Computed values

AM05 run on monoclinic Ba2LaO6Sb in #12, nitrogen atom occupying an oxygen lattice site (4-fold site), 1 out of 24 finished: net μ_spin per cell = 1 Bohr magnetons, highest spin moment of any atom = 0.799 Bohr magnetons
HSEsol run on Hg2Zn3Te5 in Cm, (010) surface, 8.8 Å film finished: computed Eg (direct) = 1.912 eV
DFT (PBEsol) run on tetragonal La3O2Sn in #139, neutral lanthanum vacancy (4-fold site), 30 atoms per supercell, pure elements as reference finished: E_f = 0.47 eV
r2SCAN0 run on cubic Li2SiZn in #216, sodium atom occupying a lithium lattice site (next to 4 Li and 4 Si), 1 out of 16 finished: computed largest energy gap near the Fermi level = 1.370 eV, computed highest occupied to lowest unoccupied eigenvalue gap = 1.370 eV
DFT (PBEsol) run on monoclinic PbS4Tl2Zr in #15, neutral zirconium-on-lead antisite, 32-site supercell (remark: doubtful: the moment doesn't fit the electron count, so bands are partly filled on this k-mesh) finished: net μ_spin per cell = 1.881 Bohr magnetons, highest spin moment of any atom = 0.435 Bohr magnetons
DFT (PBEsol) run on rhombohedral Al6PdSr2Zn in #148, indium atom occupying an aluminum lattice site, 1 out of 24 finished: substitution energy E_sub = 0.23 eV
LDA+SOC run on (10-10) trigonal ordered Zr0.5Ti0.5Mn2 surface in #164, d_slab = 4.1 Å finished: work function Φ = 3.83 eV
r2SCAN meta-GGA run on orthorhombic InLaNi2 in #51, gallium atom occupying an indium lattice site, 1 out of 8 finished: mean density of states in a window of roughly ±0.4 eV centred on EF = 0.647 states/eV per atom
PET-MAD-S 1.6 (machine-learned potential) run on tetragonal O5Ti4 in #87, niobium atom occupying a titanium lattice site, 1 out of 16 finished: substitution energy E_sub = 1.26 eV
BEEF-vdW run on V2FeIr9 in P4/mmm, neutral Ir vacancy (site 1 of 4), 48-atom cell (remark: not the ground state) finished: mean density of states in a window of roughly ±0.4 eV centred on EF = 0.804 states/eV per atom, spin polarisation near the Fermi level = 4.61 %, net μ_spin per cell = 13.33 Bohr magnetons, highest spin moment of any atom = 2.819 Bohr magnetons
r2SCAN meta-GGA run on (110) cubic AlTi2W surface in #225, d_slab = 8.9 Å finished: nearest-neighbor distance averaged over all atoms = 2.670 Å, slab thickness between the outermost nuclei = 6.710 Å, minimum nearest-neighbour distance = 2.589 Å
HSE12 run on Hf3PtS8 in P2/m, sheet, 1 layer finished: electron affinity = 4.69 eV
r2SCAN meta-GGA run on quadruple perovskite Al4Mn3O12Y, germanium atom occupying a manganese lattice site, 1 out of 6 (remark: not the ground state) finished: net μ_spin per cell = 21 Bohr magnetons, highest spin moment of any atom = 4.492 Bohr magnetons
MGGAC run on tetragonal P2Rh5Sc2 in #123 finished: mean density of states in a window of roughly ±0.4 eV centred on EF = 0.496 states/eV per atom
DFT (PBEsol) run on YRu4As12 in Im-3 finished: formation energy per atom = -0.45 eV atom⁻¹
HSE06 hybrid DFT run on monoclinic AlGa3In6P10 in #5 finished: mean Ga–neighbor distance (4 nearest neighbors) = 2.404 Å, mean Al–neighbor distance (4 nearest neighbors) = 2.399 Å
r2SCAN meta-GGA run on orthorhombic ordered Cd0.75Hg0.25Te in #38, gallium atom occupying a mercury lattice site, 1 out of 4 finished: computed largest energy gap near the Fermi level = 0.448 eV, computed highest occupied to lowest unoccupied eigenvalue gap = 0.000 eV [measured: Cd0.75Hg0.25Te (alloy, F-43m): optical gap = 1.03 eV (film, electrodeposited, annealed at 300 C, optical absorption)]
DFT (PBEsol) run on rock-salt magnesium selenide finished: polycrystalline Poisson's ratio ν (Hill average) = 0.222, polycrystalline longitudinal sound velocity = 5.407 km s⁻¹, speed of sound (shear waves, polycrystal) = 3.234 km s⁻¹, elastic Debye temperature θD = 391.0 K
v2-sregTM run on (0001) hexagonal GeIrZn2 surface in #194, d_slab = 16.4 Å finished: work function Φ = 3.89 eV
r2SCAN meta-GGA run on gamma-Si3N4 in Fd-3m, Nb substituting for Si (6-fold site), 4.17% Nb finished: net μ_spin per cell = 1 Bohr magnetons, highest spin moment of any atom = 0.522 Bohr magnetons
HSE06 hybrid DFT run on (100) tetragonal AgFSrTe surface in #129, d_slab = 4.3 Å finished: electron affinity = 2.79 eV
HLE17 run on (001) tetragonal As5ScY4 surface in #87, d_slab = 8.5 Å finished: computed energy gap = 0.00 eV
DFT (PBEsol) run on cubic CFe7InN in #216 finished: Fe7InN2–Fe7InC2 mixing energy (Fm-3m endmembers as reference) = -2.856 meV/atom, polycrystalline Poisson's ratio ν (Hill average) = 0.322, polycrystalline longitudinal sound velocity = 6.669 km s⁻¹, speed of sound (shear waves, polycrystal) = 3.419 km s⁻¹, elastic Debye temperature θD = 520.3 K
PET-OMat-S (machine-learned potential) run on (001) tetragonal GeMn2 surface in #139, d_slab = 18.4 Å finished: surface energy = 0.80 J/m^2